First-principles data

formula & space group & case & functional & result \\
\hline
Rb2NbCl6 & Fm-3m & O substituting for Cl, 1 in 24 & r2SCAN+D3(BJ)-ATM & density of states within about 0.4 eV of the Fermi level 0.679 states/eV per atom \\
Hf$_4$C$_2$SbTe & #187 & Si$_{\mathrm{C}}$, substitution level 1/8 & hybrid DFT (HSE06) & density of states within about 0.4 eV of the Fermi level 0.272 states/eV per atom \\
WAl$_5$ & #182 & Fe$_{\mathrm{W}}$, substitution level 1/6 & DFT (r2SCAN) & density of states within about 0.4 eV of the Fermi level 0.229 states/eV per atom \\
Rh$_3$NiGa$_2$ & #123 & Sn$_{\mathrm{Ga}}$, substitution level 1/8 & rev-vdW-DF2 & density of states within about 0.4 eV of the Fermi level 0.825 states/eV per atom; spin polarisation near the Fermi level -31.90 %; net spin moment of the cell 5.077 μB; largest spin moment on one atom 0.729 μB \\